Simulation summary

Q: What does r²SCAN give for AgCdInSiP2S2 (P-42_1m, #113)?
A: The total magnetic moment per atom is 0.00 μB/atom.

Task: estimate the HSEsol result for Be5Sb2SiTe4 (P-4m2).
Answer: total magnetic moment per atom 0.00 μB/atom